Computed values

Within PBE+D4, Zn₅Ca (No. 216) (remark: doubtful) is found to have a Fermi-level density of states of 0.371 states/eV per atom.
Within rev-vdW-DF2, MoNbS₄ (No. 187) (at a pressure of 0.5 GPa) is found to have a Fermi-level density of states of 0.438 states/eV per atom.
Within DFT (PBE), Au (Im-3m) is found to have a Fermi-level density of states of 0.303 states/eV per atom, an average vF of 13.67 10⁵ m/s, a C11 of 131.4 GPa, a C12 of 141.1 GPa and a C44 of 56.01 GPa.
Within DFT (r2SCAN), Ta₂SrBaO₆ (No. 38) (in the unit cell of BaSrRu₂O₆) (remark: doubtful) is found to have a Fermi-level density of states of 0.297 states/eV per atom.
Within DFT-LDA, cubic zirconium nitride is found to have a Fermi-level density of states of 0.328 states/eV per atom and an average vF of 10.42 10⁵ m/s.
Heusler InNi₂Mg (-1.5% (001) biaxial strain) was studied in DFT (r2SCAN), where its Fermi-level density of states equals 0.601 states/eV per atom and its average vF equals 5.846 10⁵ m/s.
Ru2O3 (C2/c) was studied in DFT (PBE), where its Fermi-level density of states equals 0.268 states/eV per atom.
Sn₂CoAu₅ (No. 25) (at a pressure of 2.5 GPa) was studied in DFT (PBE), where its Fermi-level density of states equals 0.550 states/eV per atom, its spin polarisation near the Fermi level equals -41.16 % and its max. atomic spin moment ms equals 1.527 μ_B.
CoMgO₂ (No. 166) was studied in DFT (PBE), where its Fermi-level density of states equals 0.697 states/eV per atom, its average vF equals 1.380 10⁵ m/s, its spin polarisation near the Fermi level equals -100 % and its max. atomic spin moment ms equals 2.548 μ_B.
Si₂GeC (No. 186) ((0001) in-plane biaxial strain of +4.5%, no out-of-plane cell relaxation) was studied in r2SCAN+SOC, where its Fermi-level density of states equals 0.116 states/eV per atom.
L11 CuNi was studied in DFT (PBEsol), where its Fermi-level density of states equals 0.784 states/eV per atom and its average vF equals 3.875 10⁵ m/s.
Within DFT (PBEsol), In₄Sb₃I₃ (No. 10) (-0.75% (001) biaxial strain) is found to have a Fermi-level density of states of 0.326 states/eV per atom, a strain energy Es of 0.532 meV atom⁻¹ and an avg. in-plane stress (+ = tension) of -0.352 GPa.